Within r²SCAN, Pt3Au in No. 123 is found to have a density of states within about 0.2 eV of the Fermi level of 1.345 states/eV per atom and a mean Fermi velocity of 3.407 10⁵ m/s.

A (100)-cut slab of RuAl8 (about 13 Å thick ({110} on the underlying cubic axes)) was studied in GGA-PBEsol, where its density of states within about 0.2 eV of the Fermi level equals 0.423 states/eV per atom.